DFT results

PBEsol run on In5CP2N2 (space group C2/m) finished: optical reflectivity at a wavelength of 589 nm = 37.91 %, n(589 nm) = 3.623, k (589 nm) = 1.403, n(193 nm) = 1.307, k (193 nm) = 1.891
WC run on monoclinic tungsten diphosphide, silver-on-tungsten substitution (Ag_W), 16.7% Ag doping finished: density of states within about 0.4 eV of the Fermi energy = 0.358 states/eV per atom
HSE12s run on (100) LaPtPdGa2 surface (space group P4/nmm), 4.3 Å slab finished: calculated energy band gap = 0.0 eV
PBEsol run on (11-20) YLuO3 surface (space group R3c), 11.4 Å slab finished: E_vac − E_CBM = 2.3 eV
HISS run on Nb3W6Ta2Mo (space group Immm) finished: volume per atom = 16 A^3/atom
LDA run on MnPdCu4 (space group F-43m), neutral copper vacancy (V_Cu), 24 atoms per supercell, pure elements as reference (remark: doubtful: it includes the strain energy of another functional's geometry) finished: formation enthalpy = 1.2 eV
r²SCAN run on KLi2LuSb2 (space group P-3m1), titanium-on-lutetium substitution (Ti_Lu), 1 in every 4 substituted (remark: doubtful: the moment doesn't fit the electron count, so bands are partly filled on this k-mesh) finished: total magnetic moment per cell = 1.149 μ_B, largest on-site spin moment = 1.409 μ_B
r²SCAN+rVV10 run on (0001) V3Ru2Fe2 surface (space group R-3m), 5.9 Å slab (remark: doubtful) finished: density of states within about 0.2 eV of the Fermi energy = 0.859 states/eV per atom, spin polarization ratio near the Fermi energy = -31.51 %, largest on-site spin moment = 2.922 μ_B
SCAN+rVV10 run on CsNaMgO2 (space group C2/c) (remark: doubtful: it includes the strain energy of another functional's geometry) finished: heat of formation = -2.0 eV atom⁻¹
LDA run on FePd7 (space group Fm-3m), Ru substituting for Fe, 1 in 4 (remark: doubtful) finished: density of states within about 0.4 eV of the Fermi energy = 1.398 states/eV per atom, spin polarization ratio near the Fermi energy = -14.82 %, total magnetic moment per cell = 14.44 μ_B, largest on-site spin moment = 3.272 μ_B
r²SCAN-L run on Y2Ir3Zn (space group R-3m), neutral yttrium vacancy (V_Y), 24-site supercell finished: density of states within about 0.4 eV of the Fermi energy = 0.760 states/eV per atom
PET-MAD-S 1.6 (machine-learned potential) run on (11-20) ScMoC2 surface (space group P63/mmc), 4.7 Å slab finished: surface energy = 3.0 J/m²
r²SCAN+rVV10 run on Nb3Ru (space group Fm-3m), neutral carbon interstitial (C_i), 32 atoms per supercell, pure elements as reference finished: formation enthalpy = 0.6 eV
r²SCAN+D3(BJ)-ATM run on (10-10) Mg3Ir2CuIn3 surface (space group P-62m), 6.6 Å slab finished: density of states within about 0.2 eV of the Fermi energy = 0.418 states/eV per atom
optB88-vdW run on BaIr2Sn2 (space group I4/mmm), (100) surface, 8.9 Å film finished: density of states within about 0.2 eV of the Fermi energy = 0.535 states/eV per atom
HSE06 run on Cs2NiCl5 (space group I4mm) finished: calculated maximum gap around the Fermi energy = 1.752 eV, calculated E_LUMO − E_HOMO = 1.752 eV, largest on-site spin moment = 0.981 μ_B